Simulation summary

InGaPSb (space group P2221), +3% biaxial strain in the (001) plane, other dimensions held by PBEsol -> strain-induced change in total energy 17.82 meV/atom, avg. in-plane stress (+ = tension) 3.394 GPa